Computed values

Within DFT (PBEsol), a single Ag adatom on a monolayer of Ag adopting the in-plane lattice of Pt(111) (remark: the added element's arrangement is assumed) is found to have a closest Ag separation at the energetically most favourable adsorption site of 2.69 Å, an adatom z coordinate at its ground-state site, with the clean surface's topmost atom at z = 0 of 2.13 Å, a net atomic charge from Bader analysis at the most stable site of 0.07 e, an absolute Hirshfeld spin moment of the adatom at its most stable site of 0.00 Bohr magnetons and a hcp−fcc hollow-site energy difference of 0.008 eV. a single Cu adatom at a close-packed step of Ag(100) was studied in r2SCAN+rVV10, where its first-neighbour Ag distance at the step foot equals 2.54 Å, its Bader atomic charge at the step foot equals 0.05 e and its absolute Hirshfeld spin magnetic moment at the base of the step equals 0.00 Bohr magnetons. Within r2SCAN+rVV10, a single Ru adatom on one layer of pseudomorphic Ag on W(110) (remark: the clean slab's structure differs between functionals; the added element's arrangement is assumed) is found to have a closest Ag separation at the energetically most favourable adsorption site of 2.63 Å, an adatom z coordinate at its ground-state site, with the clean surface's topmost atom at z = 0 of 1.91 Å, a net atomic charge from Bader analysis at the most stable site of 0.12 e and an absolute Hirshfeld spin moment of the adatom at its most stable site of 2.69 Bohr magnetons.